Simulation summary

Within PBEsol, ordered Hg0.125Mg0.875S0.75Se0.25 (P3m1) is found to have an E_form of -1.20 eV per atom. Within SCAN, InGaNAs (Pmm2) (remark: doubtful: it includes the strain energy of another functional's geometry) is found to have an E_form of -0.05 eV per atom. C2H10N2OS3W (P21/c) was studied in r²SCAN+D3(BJ), where its E_form equals -0.51 eV per atom. Within PET-OMAD-S (machine-learned potential), PtSe2 (Pa-3) (remark: doubtful: it includes the strain energy of another functional's geometry) is found to have an E_form of -0.22 eV per atom. LiBaBiICl5 (P1) was studied in HSE06 (remark: doubtful: it includes the strain energy of another functional's geometry), where its E_form equals -1.69 eV per atom. Within HSE06, Ba2AgSbO6 (I4/m) is found to have an E_form of -1.67 eV per atom. Within PBEsol, Cs2GeBr4 (I4/mmm) is found to have an E_form of -1.46 eV per atom. Zr4C2PSe (P-6m2) was studied in r²SCAN+rVV10 (remark: doubtful: it includes the strain energy of another functional's geometry), where its E_form equals -1.37 eV per atom.